Simulation summary

Task: estimate the r²SCAN result for FeMn2GeN (P4/mmm).
Answer: principal EFG component Vzz at the Ge site 4.10 ×10²¹ V/m², asymmetry parameter of the electric field gradient at Ge 0.43, magnitude of CQ(Ge) 19.4 MHz, highest nuclear quadrupole resonance frequency of germanium 3.19 MHz, principal EFG component Vzz at the N site -0.57 ×10²¹ V/m² and asymmetry parameter of the electric field gradient at N 0.52

Task: estimate the r²SCAN result for VRuAgO6 (C2/c).
Answer: principal EFG component Vzz at the Ag site -8.17 ×10²¹ V/m², asymmetry parameter of the electric field gradient at Ag 0.51, principal EFG component Vzz at the Ru site 0.91 ×10²¹ V/m², asymmetry parameter of the electric field gradient at Ru 0.80, magnitude of CQ(Ru) 10.1 MHz and highest nuclear quadrupole resonance frequency of ruthenium 2.77 MHz

Task: estimate the r²SCAN result for Pt6ZnGa8 (R-3).
Answer: principal EFG component Vzz at the Zn site 7.55 ×10²¹ V/m², asymmetry parameter of the electric field gradient at Zn 0.00, magnitude of CQ(Zn) 22.3 MHz and highest nuclear quadrupole resonance frequency of zinc 6.68 MHz

Q: What does r2SCAN+rVV10 give for PbSr4Se5 (I4/m)?
A: The principal EFG component Vzz at the Sr site is -0.27 ×10²¹ V/m², the asymmetry parameter of the electric field gradient at Sr is 0.73, the magnitude of CQ(Sr) is 1.96 MHz, the highest nuclear quadrupole resonance frequency of strontium is 0.311 MHz, the principal EFG component Vzz at the Pb site is -2.75 ×10²¹ V/m² and the asymmetry parameter of the electric field gradient at Pb is 0.00.